Calculated properties

[LDA] trigonal Fe4GaIn (No. 164), 1 + 1 superlattice: orbital moment of the most magnetic element = 0.049 μB, Hill-averaged Poisson ratio = 0.363, longitudinal wave velocity of the polycrystalline aggregate = 5.252 km/s, speed of sound (shear waves, polycrystal) = 2.436 km/s, Θ_D (elastic) = 352.3 K